TaRuN2 (P321) / PBEsol / electronic DOS in a window of about ±0.4 eV centered on the Fermi energy: 0.552 states/eV per atom
β1-Cu3Al (Fm-3m), ε_[111] = -0.75%, uniaxial / MS-PBEl / atomic volume: 12.0 Å^3/atom
In2Te5(I) (Cc) / SCAN (remark: doubtful: it includes the strain energy of another functional's geometry) / formation energy: -0.27 eV per atom [observed: In2Te5 (phase not stated): formation enthalpy -191.7 kJ/mol]
MnHfF6 (R-3) / HSE06 / formation energy: -3.60 eV per atom